crystal	symmetry	system	functional	remark	substitution energy [eV]
Al$_2$Si	I4/mmm	Ni replacing Al (Ni$_{Al}$), 1 out of 18	GGA-PBEsol	doubtful: it includes the strain energy of another functional's geometry	-0.95
Pt$_4$NiSi$_5$ (platinum nickel silicide)	P3m1	Pd replacing Pt (Pd$_{Pt}$) (site 2 of 4), 1 out of 12	LAK	doubtful: it includes the strain energy of another functional's geometry	0.77
wurtzite AlAs	P6$_3$mc	Ge replacing Al (Ge$_{Al}$), 1 out of 18	MS2	doubtful: it includes the strain energy of another functional's geometry	1.96
MoSeTe	P-6m2	Bi substituting for Mo (next to 6 Se), 1 in 8	rev-vdW-DF2	-	3.75